Simulation summary

r2SCAN+rVV10 gives the etch step (*Si)SiCl3 + *Ge-Cl → *Si-*Ge + SiCl4(g), where the two that stay were already bonded before the step (SiCl4 leaving, with a neighbour's Cl; once the site has reacted with 2 Cl2) on (2×1)-reconstructed Si$_{0.5}$Ge$_{0.5}$(100) surface with each dimer atom terminated by one chlorine atom (Si center with initial d(Si–Cl) = 2.05, 2.05, 2.06 Å and d(Si–Si) = 2.46 Å, breaking the 2.46 Å bond, cell area 1.22 nm²) (remark: includes the strain of a crowded layer; its k-points omit Γ, so the gap may be too wide; may include the relief of strain in an etched pit; one random arrangement of the alloy) an E$_{HOMO}$ − E$_{vac}$ of the slab (after the step, any gaseous product desorbed) of -6.28 eV and a lowest unoccupied eigenvalue of the reacted slab, referenced to the vacuum level, with no gas-phase products present of -4.99 eV.
r2SCAN+rVV10 gives the reaction O-H* + SiH3(NiPr2) → O-SiH3* + HNiPr2 (first ligand exchange) on hydroxylated monoclinic ZrO2(001), with 7.5 bridging OH per nm² (1.07 nm² cell) a vacuum-aligned highest occupied eigenvalue of the initial slab of -7.09 eV and an E$_{LUMO}$ − E$_{vac}$ of the slab before reaction of -2.70 eV.
r2SCAN+rVV10 predicts that the reaction N-AlMeCl* + NH2 → N-AlMe(NH2)* + Cl (ligand's substitution by a radical; following N-H* + AlMe2Cl → N-AlMeCl* + CH4; the grafted Al is bonded to one N and one NH2 of the surface) on AlN(10$\bar{1}$0) surface with one NH$_2$ bonded to each topmost Al atom and one H to each topmost N atom (slab area 0.93 nm² per cell) has an energy of the slab's highest occupied state with respect to vacuum after reaction and desorption of any gaseous byproduct of -5.33 eV, a vacuum-aligned lowest empty level of the slab after reaction and purge of any gaseous product of -1.18 eV and a post-step minus pre-step surface dipole moment per cell (outward positive, any released gas excluded) of 0.22 e Å.
r2SCAN+rVV10 predicts that the etch step CH2F2(g) → CH2F (on 1 Sb) + F (on 1 Ga) (CH2F2 breaking its C-F bond) on bare (110) surface of GaSb (supercell cross-section 1.58 nm²) (remark: its k-points omit Γ, so the gap may be too wide) has a pre-reaction highest occupied energy level of the slab with respect to vacuum of -5.12 eV and a vacuum-aligned LUMO level of the starting slab of -3.79 eV.
r2SCAN+rVV10 gives the reaction O-H* + Si(NMe2)4 → O-Si(NMe2)3* + HNMe2 (first ligand exchange) on SiO$_2$(101) (α-cristobalite, 4.9 single silanols/nm²) (slab area 1.63 nm² per cell) a vacuum-aligned highest occupied eigenvalue of the initial slab of -8.31 eV, an E$_{LUMO}$ − E$_{vac}$ of the slab before reaction of -1.60 eV, a Δμ$_z$ per cell at the TS relative to the surface before reaction (z along the outward normal) of 0.93 e Å and a Hirshfeld charge on the reacting O atom in the transition state of -0.38 e.
r2SCAN+rVV10 gives the reaction GeH3SiH3(g) + H* → SiH3* + GeH4(g) (exchange with a surface group; the molecule's Si atom gives one of its own H atoms to the leaving group, and takes the surface's) at a surface Si atom on H-saturated Si(001)-(2×1) surface (slab area 2.36 nm² per cell) (remark: its k-points omit Γ, so the gap may be too wide) a vacuum-aligned highest occupied eigenvalue of the initial slab of -5.38 eV, an E$_{LUMO}$ − E$_{vac}$ of the slab before reaction of -3.40 eV and an energy of the slab's highest occupied state with respect to vacuum after reaction and desorption of any gaseous byproduct of -5.38 eV.
r2SCAN+rVV10 predicts that the etch step CF4(g) → CF3 (on 1 Al and 1 O) + F (on 1 Al) (CF4 breaking its C-F bond) on adsorbate-free amorphous Al$_2$O$_3$ (supercell cross-section 1.11 nm²) (remark: one patch of a glass that a learned potential made) has a pre-reaction highest occupied energy level of the slab with respect to vacuum of -7.20 eV, a vacuum-aligned LUMO level of the starting slab of -2.90 eV and a transition-state shift in the cell's outward dipole moment, referenced to the surface before the step of 0.48 e Å.
r2SCAN+rVV10 gives the reaction N-H* + Ta(NtBu)(NEt2)3 → N-Ta(NHtBu)(NEt2)3* (addition across a double bond) on (0001)-oriented beta-Si$_3$N$_4$ with surface concentrations of 6.0 NH$_2$/nm2 and 6.0 NH/nm2 (slab area 1.50 nm² per cell) a vacuum-aligned highest occupied eigenvalue of the initial slab of -4.24 eV, an E$_{LUMO}$ − E$_{vac}$ of the slab before reaction of -0.54 eV and a Δμ$_z$ per cell at the TS relative to the surface before reaction (z along the outward normal) of 0.58 e Å.
r2SCAN+rVV10 predicts that the etch step (*Ge)(*GeH)2Ge(OH) + H2O(g) + H2O(g) → (*Ge)(*GeH)Ge(OH)2 + *GeH2 + H2O(g) (H2O breaking the Ge-Ge chain bond, with a second H2O as the proton's relay) on H-terminated Ge(110) (one H per surface Ge atom) (supercell cross-section 1.36 nm²) (remark: its k-points omit Γ, so the gap may be too wide) has a pre-reaction highest occupied energy level of the slab with respect to vacuum of -5.13 eV, a vacuum-aligned LUMO level of the starting slab of -3.00 eV and an E$_{HOMO}$ − E$_{vac}$ of the slab (after the step, any gaseous product desorbed) of -5.03 eV.
r2SCAN+rVV10 gives the reaction BH2* → BH* + H* (decomposition of an adsorbed fragment; the group's H moves to a surface C atom that is bonded to its site) at two bonded surface atoms (C-BH2 and bare C) on otherwise H-terminated C(110) diamond surface (slab area 1.07 nm² per cell) (remark: its k-points omit Γ, so the gap may be too wide; the surface rearranged as it relaxed) a vacuum-aligned highest occupied eigenvalue of the initial slab of -3.80 eV and an E$_{LUMO}$ − E$_{vac}$ of the slab before reaction of -1.98 eV.
r2SCAN+rVV10 predicts that the etch step *In + *OH + HF(g) + H2O(g) → *In-F + H2O(g) + H2O(g) (HF turning OH into H2O, with H2O as the proton's relay) on hydroxylated bixbyite In$_2$O$_3$ (111) surface at a bridging-OH density of 3.4 nm⁻² (supercell cross-section 1.78 nm²) has a pre-reaction highest occupied energy level of the slab with respect to vacuum of -5.77 eV, a vacuum-aligned LUMO level of the starting slab of -4.04 eV, an E$_{HOMO}$ − E$_{vac}$ of the slab (after the step, any gaseous product desorbed) of -6.02 eV and a lowest unoccupied eigenvalue of the reacted slab, referenced to the vacuum level, with no gas-phase products present of -4.28 eV.
r2SCAN+rVV10 gives the reaction SbH3(g) → SbH2* + H* (dissociative adsorption; SbH2 goes to the In atom and H to the P atom) at the two atoms of one dimer (bare In and bare P) on clean InP(001)-2×4 with mixed dimers (2.77 nm² cell) (remark: its k-points omit Γ, so the gap may be too wide) a vacuum-aligned highest occupied eigenvalue of the initial slab of -4.67 eV and an E$_{LUMO}$ − E$_{vac}$ of the slab before reaction of -3.30 eV.
r2SCAN+rVV10 gives the reaction OH* + H2O2 → OOH* + H2O (surface group's replacement) on hydroxylated monoclinic HfO$_2$($\bar{1}$11) surface bearing 2.3 terminal OH and 2.3 bridging OH per nm² (slab area 1.31 nm² per cell) (remark: the reference surface relaxed to a lower form; the surface rearranged as it relaxed) a vacuum-aligned highest occupied eigenvalue of the initial slab of -6.82 eV, an E$_{LUMO}$ − E$_{vac}$ of the slab before reaction of -2.01 eV, an energy of the slab's highest occupied state with respect to vacuum after reaction and desorption of any gaseous byproduct of -6.53 eV and a vacuum-aligned lowest empty level of the slab after reaction and purge of any gaseous product of -1.96 eV.
r2SCAN+rVV10 gives the reaction Cl* + H* → HCl(g) (recombinative desorption) at the two atoms of one dimer (Ga-Cl and P-H) on otherwise clean 2×4-reconstructed GaP(001) with mixed (heteronuclear) dimers (slab area 2.36 nm² per cell) (remark: its k-points omit Γ, so the gap may be too wide) a vacuum-aligned highest occupied eigenvalue of the initial slab of -5.22 eV, an E$_{LUMO}$ − E$_{vac}$ of the slab before reaction of -3.76 eV, an energy of the slab's highest occupied state with respect to vacuum after reaction and desorption of any gaseous byproduct of -4.89 eV and a vacuum-aligned lowest empty level of the slab after reaction and purge of any gaseous product of -3.42 eV.